First-principles data

Calculations on a film of Cmc21 K2Se3(110) on R-3m RbHoSe2(0001) with r²SCAN+rVV10 with HSE06 band edges (remark: 4f levels left out) yield a valence band discontinuity ΔEv (positive if higher in K2Se3) of -0.71 eV and a conduction band discontinuity ΔEc (positive if higher in K2Se3) of -1.79 eV.
Calculations on a largely disordered Tl3Mg/a-Al2O3 gate stack, with 2 O/nm² at the interface with r2SCAN (remark: a learned potential made the glass) yield a Φm of the separated electrode of 4.212 eV and a rigid work of separation of 2.216 J m⁻².
With r²SCAN+rVV10, we obtain for Pm-3m PrMg(110) grown on Fm-3m NaI(110) a minimum distance across the interface d_min of 3.33 Å and an interface dipole barrier of 0.80 eV.
With r²SCAN+rVV10, we obtain for P63/mmc Co(0001) on F-43m AlSb(110) a minimum distance across the interface d_min of 2.41 Å and an interface dipole barrier of 0.59 eV.